First-principles data

Formula, Symmetry, Method, Result
Li4CeSm3S8, R-3m, r²SCAN, electron DOS effective mass 0.68 m_0; electron effective density of states (Nc) at 300 K 1.4e+19 cm⁻³; CB1–CB2 separation within the CBM spin channel 0.00 eV; energy of the opposite-spin conduction band minimum above the CBM 0.04 eV; valence band DOS mass 18 m_0; effective DOS Nv (T = 300 K) 1.8e+21 cm⁻³
Y2CoGa4Ge2, "I4/mmm, no. 139", r²SCAN, ωp 3.47 eV; square root of the mean-square Fermi velocity 6.05 ×10⁵ m/s; ρλ 25.4 ×10⁻¹⁶ Ω m²; minimum plasma frequency 2.11 eV; highest plasma frequency ωp in any direction 3.98 eV; electrical resistivity times electron mean free path (ρ·λ) for transport along the best axis 19.2 ×10⁻¹⁶ Ω m²
C10H20MoN2O2, "P-1, no. 2", r2SCAN+rVV10, energy above the hull (EAH) 113 meV per atom; cohesive energy Ec 4.43 eV atom⁻¹; ρ 1.73 g/cm3
Sc6IrCu5, "Cmmm, no. 65", r²SCAN, reflectance dip wavelength 470 nm; dip reflectance 30 %
Tl5SbS6, "C2/m, no. 12", r2SCAN+rVV10, mean Tl Bader volume 24.9 Å³; mean Sb Bader volume 20.2 Å³; mean S Bader volume 25.8 Å³
LiNiPa2S5, Cmc21, r²SCAN, Li-site Vzz -0.05 ×10²¹ V/m²; EFG asymmetry parameter η at the Li site 0.76; Li NQCC (absolute value) 0.047 MHz; highest-frequency Li NQR line 0.026 MHz; Ni-site Vzz 1.38 ×10²¹ V/m²; EFG asymmetry parameter η at the Ni site 0.61
La6CoGe2S14, P3, r²SCAN, ratio of bulk modulus to shear modulus 2.00; P-wave velocity VP 4.82 km/s; shear sound velocity 2.64 km/s; average elastic wave velocity vm 2.94 km/s; TD 305 K; minimum lattice thermal conductivity 0.68 W/(m·K)
SrMgIn3, "I-4m2, no. 119", r²SCAN, ωp 4.32 eV; square root of the mean-square Fermi velocity 9.38 ×10⁵ m/s; ρλ 25.3 ×10⁻¹⁶ Ω m²; minimum plasma frequency 3.10 eV; highest plasma frequency ωp in any direction 4.82 eV; electrical resistivity times electron mean free path (ρ·λ) for transport along the best axis 20.7 ×10⁻¹⁶ Ω m²